{"formula": "Hf3SeS5", "case": "isolated sheet", "xc": "MACE-MPA-0 (machine-learned potential)", "remark": "doubtful: the cell and its end members may not have kept one structure", "mixing energy relative to isostructural HfS2 and HfSe2 sheets [meV/atom]": 0.307}
{"formula": "Hg2AsI (11-20) surface", "sg": "No. 160", "case": "9.0 Å thin film", "xc": "PET-MAD-S 1.6 (machine-learned potential)", "surface formation energy [J/m2]": 0.1}
{"formula": "Hf6ZrMoN4", "sg": "No. 44", "xc": "PBE", "electronic density of states near the Fermi level (within about 0.4 eV) [states/eV per atom]": 0.480}
{"formula": "CsBr", "sg": "No. 139", "case": "Se at the Br position, (001)-oriented, in-plane biaxial strain of -1.5%, 1 of 16 sites doped", "xc": "PBE", "substitution energy E_sub [eV]": 3.0}
{"formula": "Al2NP", "sg": "No. 166", "case": "C at the N position, doped with 25% carbon", "xc": "PBE", "electronic density of states near the Fermi level (within about 0.4 eV) [states/eV per atom]": 0.200}
{"formula": "gamma-Ir2Zn11", "case": "neutral Ir vacancy, 26-atom supercell, Ir-rich conditions", "xc": "PBE", "remark": "doubtful: it includes the strain energy of another functional's geometry", "E_form [eV]": 2.0}
{"formula": "MnZnSe2 (10-10) surface", "sg": "No. 164", "case": "13.0 Å thin film", "xc": "LDA", "remark": "doubtful: it includes the strain energy of another functional's geometry", "surface formation energy [J/m2]": 0.6}
{"formula": "Ga2NP (11-20) surface", "sg": "No. 156", "case": "5.3 Å thin film", "xc": "optB88-vdW", "remark": "doubtful: it includes the strain energy of another functional's geometry", "surface formation energy [J/m2]": 0.8}
{"formula": "FeCoNi2B2 (1 1 0) surface", "sg": "No. 42", "case": "5.4 Å thin film", "xc": "PBE", "electronic density of states near the Fermi level (within about 0.2 eV) [states/eV per atom]": 0.856, "spin polarization near the Fermi level [%]": -45.11, "largest on-site spin moment [Bohr magnetons]": 2.623}
{"formula": "WRh3", "sg": "No. 194", "xc": "WC", "theoretical bandgap [eV]": 0.0}
{"formula": "PdCdHgAl", "sg": "No. 6", "xc": "MACE-MPA-0 (machine-learned potential)", "isotropic aggregate VS [km/s]": 1.309, "Debye temperature derived from elastic moduli [K]": 162.6}
{"formula": "wurtzite InN", "sg": "P63mc", "case": "(10-10) surface, 6.2 Å film", "measured": "InN (P63mc): electron affinity 5.8 eV", "xc": "PBE", "EA [eV]": 4.6}
{"formula": "VO2", "case": "(100) film, about 11 Å thick, with S for the outermost O", "xc": "PBE", "electronic density of states near the Fermi level (within about 0.2 eV) [states/eV per atom]": 0.454, "spin polarization near the Fermi level [%]": 80.74, "largest on-site spin moment [Bohr magnetons]": 1.278}
{"formula": "Zr2InC MAX phase", "sg": "P63/mmc", "case": "neutral B interstitial, 32-atom cell", "xc": "r2SCAN", "electronic density of states near the Fermi level (within about 0.4 eV) [states/eV per atom]": 0.320}
{"formula": "SnGeSi2O8", "sg": "No. 6", "case": "Ta at the Sn position, 1-in-4 replacement", "xc": "PBEsol", "remark": "doubtful: the moment doesn't fit the electron count, so bands are partly filled on this k-mesh", "total magnetic moment per cell [Bohr magnetons]": 0.888, "largest on-site spin moment [Bohr magnetons]": 0.498}
{"formula": "PbBr2", "sg": "No. 186", "case": "isolated sheet, 1-layer slab", "xc": "HSE06@PBE", "EA [eV]": 4.0}